| Formula | Case | Theory | Remark | log10 of the reaction rate per free site in s⁻¹ from the gas at 1 Torr and 100 °C | log10 of the reaction rate per free site in s⁻¹ from the gas at 1 Torr and 200 °C | log10 of the reaction rate per free site in s⁻¹ from the gas at 1 Torr and 300 °C | log10 of the reaction rate per free site in s⁻¹ from the gas at 1 Torr and 400 °C | log10 k (s⁻¹) for barrier crossing from the adsorbed state, 100 °C | log10 k (s⁻¹) for barrier crossing from the adsorbed state, 200 °C |
|---|---|---|---|---|---|---|---|---|---|
| α-quartz SiO₂(101̄0), vicinal silanol coverage 7.6 nm⁻² | reaction O-H* + InMe3 → O-InMe2* + CH4 (first ligand exchange), slab model with a 1.31 nm² lateral cell | transition-state theory on HSE06-D3(BJ)//r2SCAN+rVV10 | r2SCAN+rVV10 missed its lab check on barriers | 4.4 | 3.3 | 2.7 | 2.2 | 7.2 | 8.2 |